Simulation summary

At the LDA level, wurtzite GaN in which Zn replaces 8.33% of the cations and O replaces 8.33% of the anions (unstressed single-domain crystal, disorder represented by a single Ga44Zn4N44O4 quasirandom cell) (remark: not checked against measurements) shows an e33 piezoelectric coefficient of 0.84 C/m2, an e31 piezoelectric coefficient of -0.47 C/m2, an e15 piezoelectric coefficient of -0.32 C/m2 and a substrate-clamped piezoelectric coefficient (e31,f) of -0.69 C/m2.
At the transition-state theory on HSE06-D3(BJ)//r2SCAN+rVV10 level, the reaction O-H* + Ru(tmm)(CO)3 → O-Ru(CO)3(tmm·H)* (Ru(tmm)(CO)3 = tricarbonyl(trimethylenemethane)ruthenium) at a full inhibitor layer of (tert-butyl)(dimethylamino)dimethylsilane (bound by SiMe2(tBu)(NMe2) + H* → SiC6H15* + C2H7N; 2.1 per nm²), less one molecule per cell, on amorphous SiO2 film surface with an areal OH density of 4.1/nm² (surface cell area 1.45 nm², p = 10 Pa) (remark: not checked against measurements; from a constrained structure, not a true saddle; one patch of a glass that a learned potential made; the product can fall back, so it assumes a further step that takes 1 s; the slab has a lower form; with estimated vibrations) shows a log10(net TOF / s⁻¹) at 150 °C, without competing reactions of -11.1, a log10(net TOF / s⁻¹) at 250 °C, without competing reactions of -11.7 and a log10(net TOF / s⁻¹) at 350 °C, without competing reactions of -12.1.